First-principles data

[r2SCAN meta-GGA] Mn2TiSb (Fm-3m): unscreened Drude plasma energy = 2.86 eV, lowest plasmon frequency = 17.93 eV, solar-weighted absorptance of an optically thick sample = 47 %, luminous transmittance T_lum for a 10 nm thin film = 20 %, average interband ε₂ between 800 and 2500 nm = 27
[r2SCAN meta-GGA] V2Mn3Ga3 (Immm): unscreened Drude plasma energy = 2.62 eV, minimum principal-axis bare plasma energy ħω_p,min = 1.00 eV, lowest plasmon frequency = 17.23 eV, solar-weighted absorptance of an optically thick sample = 46 %, luminous transmittance T_lum for a 10 nm thin film = 17 %, hyperbolic window width = 0.00 eV
[r2SCAN meta-GGA] Al1 N2 Ti4 Zn1 (P-6m2, #187): unscreened Drude plasma energy = 2.40 eV, minimum principal-axis bare plasma energy ħω_p,min = 1.74 eV, lowest plasmon frequency = 15.59 eV, solar-weighted absorptance of an optically thick sample = 45 %, luminous transmittance T_lum for a 10 nm thin film = 25 %, hyperbolic window width = 0.00 eV
[r2SCAN meta-GGA] rock salt manganese mononitride (Fm-3m, #225): unscreened Drude plasma energy = 6.24 eV, lowest plasmon frequency = 10.78 eV, plasmonic figure of merit −ε′/ε″ at 633 nm = 0.79, solar-weighted absorptance of an optically thick sample = 38 %, luminous transmittance T_lum for a 10 nm thin film = 45 %, average interband ε₂ between 800 and 2500 nm = 18